Calculated properties

DFT (r2SCAN) gives the (110) facet of cubic Fe₃PdN in Pm3̄m (outermost layer FePdN, subsurface 2 Fe and, on the other side, outermost layer 2 Fe, subsurface FePdN) a mean surface energy of 2.07 J/m² and a mean tensile surface stress averaged over directions of 0.5 N/m. r2SCAN with HSE06 band edges predicts that interstitial O in high-temperature BaSiO₃ (in the growth that favours it most) has a formation energy with Fermi level in mid gap of 2.00 eV. hybrid DFT (HSE06) predicts that the complex formed by an O-for-As substitution and a Se-for-As substitution in GaAs (remark: the host may rearrange around O_As–Se_As(0)) has a net spin moment (charge 0) of 0 μB. DFT (r2SCAN) predicts that the (001) facet of chalcopyrite BeGeP₂ (outermost layer a half-occupied layer of P, subsurface BeGe) has a surface energy of 1.25 J/m2. hybrid DFT (HSE06) gives orthorhombic BN in Fmm2 a theoretical layer band gap of 5.65 eV. r2SCAN+U gives the (101̄0) facet of hexagonal delafossite AgFeO₂ (outermost layer AgO₂, subsurface 2 Fe, from the bulk band edges) an electron affinity of 4.16 eV. DFT (r2SCAN) predicts that the (110) surface of Gd2ZrO5 in Cmcm (ending in 2 O over O) has a surface energy of 0.81 J/m2. DFT (r2SCAN) predicts that the (11-1) surface of beta-SbO2 in C2/c (ending in O (out of SbO) over Sb (out of SbO) and O) has a tensile surface stress averaged over directions of 0.0 N/m. r2SCAN with HSE06 band edges predicts that a Na-for-Ca substitution in anhydrite (CaSO₄) (remark: further charges may be stable) has a zero phonon line (electron capture at charge 0) of 6.39 eV, a relaxation energy (electron capture at charge 0) of 1.38 eV, a mean phonon energy (electron capture at charge 0) of 80 meV, a lower bound on the Huang Rhys factor (electron capture at charge 0) of 17.3, a classical barrier to nonradiative capture (electron capture at charge 0) of 4.53 eV and an emission peak if radiative (electron capture at charge 0) of 5.00 eV. r2SCAN+rVV10 predicts that the (101) facet of tetragonal CdIn₂GeAs₄ in I4̄2m (outermost layer a half-occupied layer of Cd, subsurface As) has a filled surface states above valence top of 0.25 eV and a tensile surface stress averaged over directions of 0.2 N/m. r2SCAN with HSE06 band edges gives a Cl-for-O substitution in orthorhombic LaGaO₃ (site 4c at -0.01 0.25 0.93, in the growth that favours it most) (remark: further charges may be stable) a formation energy with Fermi level in mid gap of 2.61 eV. DFT (r2SCAN) gives a dilute B-for-Ge substitution in orthorhombic Cu₃Ge (remark: with a chemical potential of 0.0 eV for the replaced atom) a heat of solution from its element of 1.73 eV. DFT (r2SCAN) gives the (001) facet of monoclinic Mg(NO₃)₃ in Cc (outermost layer O, subsurface O and O) a work function of 7.95 eV. hybrid DFT (HSE06) predicts that a Ta-for-Hf substitution in OI-HfO₂ has an emission width at 300 K (hole capture at charge 0) of 0.65 eV. r2SCAN with HSE06 band edges predicts that a C-for-O substitution in orthorhombic MgSO₄ in Cmcm (site 8f at 0 0.25 0.06) has a transition level above valence band (+2/+1) of 2.37 eV, a transition level below conduction band (+2/+1) of 5.42 eV, a transition level above valence band (+1/0) of 3.24 eV, a transition level below conduction band (+1/0) of 4.54 eV, a transition level above valence band (-1/-2) of 5.86 eV and a transition level below conduction band (-1/-2) of 1.93 eV. hybrid DFT (HSE06) gives N on P's site next to Sn on In's site in zinc-blende InP in F-43m a binding energy (positive if they attract) (N_P(0) + Sn_In(+1) → N_P–Sn_In(+1)) of -0.13 eV and a binding energy (positive if they attract) (N_P(0) + Sn_In(+1) + e⁻ → N_P–Sn_In(0)) of -0.07 eV. r2SCAN+U predicts that the (100) facet of orthorhombic CaMnO₃ (outermost layer 2 O, subsurface Ca) has a surface energy of 1.41 J/m2. hybrid DFT (HSE06) predicts that a Ta-for-Mo substitution in tetragonal BaMo₄O₈(PO₄)₂ in I4̄2m has a transition level above valence band (+1/0) of 0.72 eV, a transition level below conduction band (+1/0) of 2.49 eV, a transition level above valence band (0/-1) of 2.63 eV and a transition level below conduction band (0/-1) of 0.58 eV. r2SCAN+rVV10 predicts that the (101̄) facet of monoclinic La₆PS₅ in C2/m (outermost layer La₆PS₅, subsurface La₆PS₅) has a surface energy of 0.84 J/m2. r2SCAN with HSE06 band edges predicts that a Si-for-Al substitution in triclinic Ba₃Al₄O₉ in P1̄ (site 2i at 0.26 0.72 0.43) (remark: further charges may be stable) has a unpaired electrons (charge +1) of 0.00 and a unpaired electrons (charge 0) of 1. r2SCAN with HSE06 band edges predicts that Y on Ca's site in CaAg2O4 in I41/a (in equilibrium with the phases into which the crystal would decompose) (remark: further charges may be stable) has a formation energy with Fermi level at valence band top (charge +1) of -1.93 eV. DFT (r2SCAN) predicts that the (001) surface of Mg3ZnIn2 in P4/mmm (ending in Mg over Zn) has a work function of 3.36 eV. r2SCAN+rVV10 with HSE06 band edges predicts that a F-for-S substitution in cubic Hg₃ZnS₄ in P4̄3m has a transition level above valence band (+1/0) of 1.04 eV and a transition level below conduction band (+1/0) of 0.00 eV. DFT (r2SCAN) gives the (0001) surface of V2CP MAX phase in P63/mmc (ending in half a plane of P over V) a surface energy of 2.11 J/m2.